At the r2SCAN+rVV10//rev-vdW-DF2 level, the elementary step HCN* + * → CH* + N* on CoSi₂(111) with Si termination (remark: the same calculation in rev-vdW-DF2 missed its lab check) shows a transition-state energy relative to the adsorbed reactant of 2.37 eV and a saddle-point energy with respect to the gaseous reactant of 0.75 eV.